Computed values

TiNbMoZn (space group P4mm), uniaxially strained by -1% along [001] | PET-OMat-S (machine-learned potential) | lowest optical phonon at the zone centre (negative if imaginary) 133.4 cm⁻¹
ZrRhNiCu (space group Pmmm) | r2SCAN meta-GGA | density 9.371 g/cm³ | mean distance to the nearest neighbour 2.656 Å | lattice constant a 3.610 Å | lattice constant b 3.897 Å | lattice constant c 3.986 Å | mean distance from the Zr site to its 12 nearest neighbours 2.710 Å